Calculated properties

rev-vdW-DF2 gives fcc Ir (space group Fm-3m) a magnetic moment of 0.00 Bohr magnetons per atom.
revPBE+D3 gives CeRhIn<sub>5</sub> (space group P4/mmm) a magnetic moment of 0.12 Bohr magnetons per atom.